DFT results

PET-OMAD-S (machine-learned potential) run on Al2Se3S2 (space group Cm), on the lattice of Ga2Se3S2 finished: Voigt–Reuss–Hill shear modulus = 26.96 GPa, E_VRH = 60.09 GPa, Poisson's ratio (Voigt–Reuss–Hill average) = 0.114, isotropic aggregate VP = 4.068 km s⁻¹, polycrystalline shear wave velocity = 2.684 km s⁻¹, Debye temperature ΘD from the average sound velocity = 309.8 K
MS-PBEl run on ordered Mg₀.₇₅Zn₀.₂₅Se₀.₂₅S₀.₅Te₀.₂₅ (space group Fmm2, no. 42) finished: hole effective mass (harmonic mean over directions) = 0.671 m0
r2SCAN run on AgAu5In4Sb4 (space group P-1), +1.5% biaxial strain in the (100) plane, other dimensions held finished: mean nearest-neighbour (NN) spacing = 2.774 Å, shortest center-to-vertex distance in the In coordination polyhedron = 2.801 Å, maximum first-shell bond length around indium = 2.960 Å
vdW-DF-cx run on GaCo₂CuTe₄ (space group I4̄2m, no. 121) (remark: not the ground state; doubtful) finished: ΔHf = 0.21 eV/atom
r2SCAN run on FeAcO₆Cl (space group P312, no. 149) finished: net spin moment = 0.22 μB/atom
PBEsol run on CdIn₆Ca₂ (space group P3̄m1, no. 164) finished: V/N = 25.8 Å³ per atom
PET-MAD-S 1.6 (machine-learned potential) run on Ga₄PtIrSr₂ (space group Amm2, no. 38), -1.5% (001) biaxial strain finished: E_strain = 4.538 meV/atom, mean in-plane stress σ∥ (positive = tensile) = -2.241 GPa
SCAN+rVV10 run on CuAg (space group R3̄m, no. 166), +1.5% [0001] uniaxial strain finished: electronic density of states near the Fermi level (within about 0.2 eV) = 0.271 states/eV per atom, mean Fermi speed = 12.83 10⁵ m/s, E_strain = 1.770 meV/atom, uniaxial stress σ (positive in tension) = 3.289 GPa